DFT results

According to SevenNet-0 (machine-learned potential), ZnFe₂CrN in P4/mmm has an elastic modulus C44 of 35.48 GPa, a Poisson's ratio νH in the Hill approximation of 0.387, a longitudinal wave velocity of the polycrystalline aggregate of 6.117 km/s, a polycrystalline shear wave velocity of 2.623 km/s and a Debye temperature from elastic constants of 399.3 K.

According to MACE-MPA-0+D3(BJ) (machine-learned potential), In₃AlCd₂S₈ in R3̄m has an elastic modulus C44 of 18.88 GPa, a Poisson's ratio νH in the Hill approximation of 0.367, a longitudinal wave velocity of the polycrystalline aggregate of 4.732 km/s, a polycrystalline shear wave velocity of 2.167 km/s and a Debye temperature from elastic constants of 259.7 K.

At the MACE-MPA-0 (machine-learned potential) level, Nb4MnCrB4 in P4/m shows an elastic modulus C44 of 210.5 GPa, a Poisson's ratio νH in the Hill approximation of 0.257, a longitudinal wave velocity of the polycrystalline aggregate of 8.292 km/s, a polycrystalline shear wave velocity of 4.744 km/s and a Debye temperature from elastic constants of 695.9 K.

At the PET-OMat-S (machine-learned potential) level, Co₄PdPt₃ in P4mm shows an elastic modulus C44 of 108.5 GPa, a Poisson's ratio νH in the Hill approximation of 0.279, a longitudinal wave velocity of the polycrystalline aggregate of 4.515 km/s, a polycrystalline shear wave velocity of 2.500 km/s and a Debye temperature from elastic constants of 349.4 K.

According to SevenNet-l3i5 (machine-learned potential), InAlCu₂O₄ in R3̄m (keeping the Cu₂InGaO₄ lattice) has an elastic modulus C44 of 30.25 GPa, a Poisson's ratio νH in the Hill approximation of 0.348, a longitudinal wave velocity of the polycrystalline aggregate of 5.791 km/s, a polycrystalline shear wave velocity of 2.798 km/s and a Debye temperature from elastic constants of 400.7 K.

At the PET-OMat-S (machine-learned potential) level, CoRu₄V₅ in P4/mmm shows an elastic modulus C44 of 91.35 GPa, a Poisson's ratio νH in the Hill approximation of 0.352, a longitudinal wave velocity of the polycrystalline aggregate of 5.859 km/s, a polycrystalline shear wave velocity of 2.796 km/s and a Debye temperature from elastic constants of 395.1 K.

At the LDA level, Cu₂Cs₃I in P4/mmm (keeping the Cs₃Au₂I lattice) (remark: doubtful: this method may have relaxed the cell to another structure than the given one) shows an elastic modulus C44 of 5.29 GPa.

According to SevenNet-l3i5 (machine-learned potential), Cu₂AgAsSe₄ in I4̄2m (keeping the AgCu₂SbSe₄ lattice) has an elastic modulus C44 of 13.14 GPa, a Poisson's ratio νH in the Hill approximation of 0.366, a longitudinal wave velocity of the polycrystalline aggregate of 3.354 km/s, a polycrystalline shear wave velocity of 1.540 km/s and a Debye temperature from elastic constants of 176.8 K.

According to MACE-MPA-0 (machine-learned potential), Ti₇TaN₄ in P3m1 has an elastic modulus C44 of 36.63 GPa, a Poisson's ratio νH in the Hill approximation of 0.335, a longitudinal wave velocity of the polycrystalline aggregate of 6.670 km/s, a polycrystalline shear wave velocity of 3.322 km/s and a Debye temperature from elastic constants of 478.3 K.

According to MACE-MPA-0 (machine-learned potential), GaRh₂Mo in I4/mmm has an elastic modulus C44 of 85.71 GPa, a Poisson's ratio νH in the Hill approximation of 0.345, a longitudinal wave velocity of the polycrystalline aggregate of 5.774 km/s, a polycrystalline shear wave velocity of 2.809 km/s and a Debye temperature from elastic constants of 386.0 K.

According to PBEsol, Pb4HgS3Se2 in I4/mmm has an elastic modulus C44 of 13.21 GPa, a Poisson's ratio νH in the Hill approximation of 0.291, a longitudinal wave velocity of the polycrystalline aggregate of 3.206 km/s, a polycrystalline shear wave velocity of 1.742 km/s and a Debye temperature from elastic constants of 195.3 K.

According to PET-MAD-S 1.6 (machine-learned potential), BiCdCsBr₆ in P3̄1c has an elastic modulus C44 of 5.92 GPa, a Poisson's ratio νH in the Hill approximation of 0.353, a longitudinal wave velocity of the polycrystalline aggregate of 2.262 km/s, a polycrystalline shear wave velocity of 1.077 km/s and a Debye temperature from elastic constants of 104.0 K.

At the MACE-MPA-0 (machine-learned potential) level, CuCo₂Ta₃ in P4/mmm shows an elastic modulus C44 of 80.94 GPa, a Poisson's ratio νH in the Hill approximation of 0.368, a longitudinal wave velocity of the polycrystalline aggregate of 4.258 km/s, a polycrystalline shear wave velocity of 1.944 km/s and a Debye temperature from elastic constants of 267.8 K.

According to PET-OMat-S (machine-learned potential), CuYC in P4₂/mmc has an elastic modulus C44 of 40.48 GPa, a Poisson's ratio νH in the Hill approximation of 0.293, a longitudinal wave velocity of the polycrystalline aggregate of 5.827 km/s, a polycrystalline shear wave velocity of 3.154 km/s and a Debye temperature from elastic constants of 416.5 K.

At the EAM (force field) level, Ni₄Ag₅ in I4/mmm shows an elastic modulus C44 of 56.54 GPa, a Poisson's ratio νH in the Hill approximation of 0.363, a longitudinal wave velocity of the polycrystalline aggregate of 3.865 km/s, a polycrystalline shear wave velocity of 1.794 km/s and a Debye temperature from elastic constants of 245.8 K.

According to PET-MAD-S 1.6 (machine-learned potential), In₆PAs₅ in R3 has an elastic modulus C44 of 22.21 GPa, a Poisson's ratio νH in the Hill approximation of 0.300, an empirical Vickers hardness estimate of 4.023 GPa, a longitudinal wave velocity of the polycrystalline aggregate of 4.145 km/s, a polycrystalline shear wave velocity of 2.217 km/s and a Debye temperature from elastic constants of 243.0 K.